Calculated properties

| compound | symmetry | system | theory | remark | result |
|---|---|---|---|---|---|
| hexagonal barium disilicide | P6/mmm | Fe_Si, 1 in 24 | PBEsol | - | ΔE_sub 0.12 eV |
| orthorhombic molybdenum diphosphide | Cmc21 | Pt_Mo, 1 in 12 | r²SCAN | - | a 3.174 angstrom; length of lattice vector b 11.22 angstrom; lattice constant c 5.012 angstrom; avg. dopant–NN distance (7 neighbors) 2.560 angstrom; relative variation of the volume per atom 0.810 % |
| monoclinic In8Te3Se3S2 | Pm | Zn_In (site 7 of 8), 1 in 16 | MACE-MPA-0 (machine-learned potential) | doubtful: it includes the strain energy of another functional's geometry | ΔE_sub 0.42 eV |
| Sb8Te3 | C2/m | neutral N interstitial, 33-atom cell | TM | - | average DOS within approximately ±0.4 eV of the Fermi level 0.241 states/eV per atom |
| Ta3WC3 | R3m | neutral O interstitial, 28-atom cell | r²SCAN | - | average DOS within approximately ±0.4 eV of the Fermi level 0.346 states/eV per atom |
| Mg2Cd3SSe4 | R3m | - | HISS | - | calculated energy gap 2.41 eV |
| trigonal RuCd2C6N6 | P-31m | Se_N, 1 in 18 | AM05 | - | total spin magnetic moment of the cell 1 μ_B; maximum spin magnetic moment on a single atom 0.312 μ_B |
| orthorhombic LaNi2GeN (100) surface | Cmcm | 5.5 Å film | vdW-DF-C09 | - | electron work function 3.68 eV |
| trigonal TlNiGaF6 | P312 | neutral v_F, 27-atom cell, from the pure elements | r²SCAN | - | E_form 5.27 eV |
| tetragonal BaPtSn3 | I4mm | Sb_Sn (8-fold site), 1 in 15 | HSE06 | - | average DOS within approximately ±0.4 eV of the Fermi level 0.288 states/eV per atom |
| trigonal Hf3Zr6Ti3Fe2Se4 | P31m | - | HSE06 | - | average DOS within approximately ±0.4 eV of the Fermi level 0.500 states/eV per atom |
| pyrite palladium pernitride | Pa-3 | - | vdW-DF-C09 | - | calculated energy gap 0.00 eV |
| orthorhombic CoNiAs | Pnma | - | PBEsol | without LO-TO splitting | highest Γ-point phonon frequency 364 cm^-1 |
| orthorhombic MgZn3SeTe3 | Pmm2 | neutral v_Te (next to 4 Zn), 32-atom cell, from the pure elements | r²SCAN | - | E_form 3.45 eV |
| LiTaCoAl | F-43m | (110) surface, 8.3 Å film | r²SCAN | - | calculated energy gap 0.00 eV |
| tetragonal BaAu3Si | I4mm | neutral Ba_i, 25-atom cell | MGGAC | - | average DOS within approximately ±0.4 eV of the Fermi level 0.349 states/eV per atom |
| orthorhombic CoAsO4 | Imma | Sn_As, 1 in 4 | r²SCAN+rVV10 | - | total spin magnetic moment of the cell 1 μ_B; maximum spin magnetic moment on a single atom 0.177 μ_B |
| orthorhombic Mg2GaSbN4 | Pmc21 | - | PBEsol | - | isotropic shear modulus μ (Hill approximation) 64.11 GPa; VRH-averaged elastic modulus E 165.8 GPa; isotropic Poisson ratio (VRH) 0.293; longitudinal acoustic velocity (polycrystalline average) 6.796 km s⁻¹; transverse wave speed c_T in a polycrystalline solid 3.678 km s⁻¹; elastic-constant Debye temperature T_D 520.1 K |
| SrLaAs2O8 | I-4 | neutral O vacancy (site 2 of 2), 24-atom cell, from the pure elements | r²SCAN | - | E_form -1.52 eV |
| KNaZnSe2 | - | (001)-oriented film, about 8 Å thick (on the ordered crystal's own axes) | HISS | - | electron affinity (EA) 2.28 eV |
| tetragonal Cu6MnWSe8 | P-4m2 | Bi_Se (next to 3 Cu and 1 Mn), 1 in 16 | r²SCAN+rVV10 | - | calculated HOMO-LUMO energy gap ΔE_HL 0.000 eV |
| wakefieldite (yttrium orthovanadate) | - | Ta_Y, 1 in 6 | r²SCAN | doubtful: it includes the strain energy of another functional's geometry | ΔE_sub 5.07 eV |
| rhombohedral BaSr3Pd2Au | R3m | - | PBEsol | - | E_f -0.47 eV atom⁻¹ |
| monoclinic MnTa2S6 | C2/m | ultrathin sheet, 1 layer | LDA | - | average DOS within approximately ±0.2 eV of the Fermi level 0.336 states/eV per atom; spin polarization ratio near the Fermi energy -57.59 %; maximum spin magnetic moment on a single atom 1.449 μ_B |